Simulation summary

| Crystal | Space group | Case | Functional | Volume per atom [Å3/atom] |
|---|---|---|---|---|
| F6Mg2Sn | P-62m | -0.5% uniaxial strain along [0001] | DFT (PBEsol) | 13.5 |